Q: What does r²SCAN give for La on Hf's site in a stack of orthorhombic Hf0.5Zr0.5O2 between TiN(111) electrodes with 5.6 more O per nm² (7.7 Å from the electrode's outer plane at interface 1, in the orthorhombic Hf0.5Zr0.5O2, at a site bonded to 7 O, 6.3×10¹³ per cm²) (remark: one site in one model; another charge is nearly as low)?
A: The number of electrons transferred from the defect to the electrode (Bader) is -0.38, the Bader effective charge of the La atom (negative = electrons gained) is 2.14 e and the shortest bond distance from the La atom, to a neighboring O is 2.25 angstrom.

Task: estimate the rev-vdW-DF2 result for *CH<sub>2</sub>CHC(C)O → *CHCHC(C)O + *H over Ru(10-15) (remark: this method missed its lab check).
Answer: E<sub>TS</sub> − E<sub>IS</sub>, with the adsorbed reactant as initial state 0.95 eV

Q: What does r²SCAN give for an O atom (bonded to 2 Ga and 2 Zn at 1.88 to 2.10 Å) in amorphous InGaZnO_x (In/Ga/Zn molar ratio 1/3/6) (defect-free, quenched sample 2) (remark: such values missed their lab check; a learned potential made the glass)?
A: The ¹⁷O C_Q is 2.87 MHz and the electric-field-gradient (EFG) asymmetry η is 0.69.

Task: estimate the ωB97X-D3(BJ) result for the gas-phase protolysis Cu(Me-amd) + HI → CuI + HMe-amd (HMe-amd: N,N'-dimethylacetamidine, Me-amd: N,N'-dimethylacetamidinate).
Answer: length of the new copper–iodine bond in the first reaction product 2.37 angstrom, MBO(Cu–I) for the new bond in the first product 1.04, Hirshfeld charge of Cu in the first product 0.36 e, r_H–N (new bond in product 2) 1.00 angstrom and Mayer bond order (MBO) of the newly formed H–N bond in the second product 0.97